Calculated properties

[r2SCAN+rVV10] rhombohedral Ba2BN2Br (R-3m): rigidity modulus = 10 GPa, elastic modulus (E) = 27 GPa